{"formula": "clean (110) surface of tungsten in comparison with amorphous InGaZnO4 bearing 6.9 OH per square nanometer", "case": "initial uptake of tetrakis(dimethylamido)hafnium after the inhibitor aniline (100 Pa; a full layer wherever it stays), precursor at 10 Pa", "xc": "transition-state theory on r2SCAN+rVV10 (no better than guessing on published processes)", "remark": "this method missed its lab check on sticking probabilities; first steps on ideal surfaces, not a film's selectivity; one patch of a glass that a learned potential made; the slab has a lower form; this approach missed its lab check on selectivity; uptake on InGaZnO4 is rough; uptake on W(110) is rough", "log10[uptake rate on W(110) / uptake rate on InGaZnO4] at 150 °C": 33.5, "log10[uptake rate on W(110) / uptake rate on InGaZnO4] at 250 °C": 26.8}